First-principles data

r2SCAN predicts that orthorhombic Ag1 Mg2 N1 [Cmcm] has a mean imaginary part of the interband dielectric function from 800 to 2500 nm of 12.